Computed values

LAK on r²SCAN geometries predicts that an O atom (bonded to 2 Ga and 2 Zn at 1.94 to 2.08 Å) in InGaZnO4 in the amorphous phase (defect-free, quenched sample 6) (remark: such values missed their lab check; a learned potential made the glass) has a C_Q(¹⁷O) of -1.79 MHz. LAK on r²SCAN geometries gives an O atom (bonded to 3 In; 3.26 Å from the defect) at an O vacancy holding one H (charge +1; as H on metal; the missing O was bonded to 1 In and 2 Ga; nearest metals Ga at 2.1 Å, In at 2.3 Å, Ga at 2.7 Å, Ga at 3.3 Å and In at 3.5 Å) in amorphous In-Ga-O with In:Ga = 3:1 (remark: such values missed their lab check; a learned potential made the glass) a C_Q(¹⁷O) of 5.45 MHz.